First-principles data

- densified a-SiO2, reaction Si-O + NH3 → Si-NH2 + H-O of one molecule with one Si-O bond, attack at the Si of one SiO4 unit, 1.61 Å bond taken as typical, leaving O shared by 2 Si with a bridging angle of 148°: r2SCAN+rVV10 (remark: barely checked against measurements; the glass is a bond-switching model; probably about 0.2 eV too low, to judge by coupled cluster on molecules; a higher saddle may lie on the way) transition-state energy (relative to the free gas and the empty glass) 2.33 eV, activation barrier (from the molecule's lowest state beside the bond) 2.52 eV